First-principles data

With DFT-HSE06, we obtain for a sheet of SrGe2P2 [R-3m] (2 layers) a theoretical minimum vertical band gap of 0.526 eV.

With DFT-HSE06, we obtain for a neutral vacant Sb site (next to 4 In) in In5GaAs3Sb3 [Cm, No. 8] (36 atoms/cell) a theoretical largest gap near E_F of 0.571 eV and a theoretical HOMO-LUMO energy gap ΔE_HL of 0.000 eV.